Simulation summary

Task: estimate the r²SCAN result for OsHI6 (C2/m) (at 2 GPa).
Answer: density of states within about 0.4 eV of the Fermi level 0.877 states/eV per atom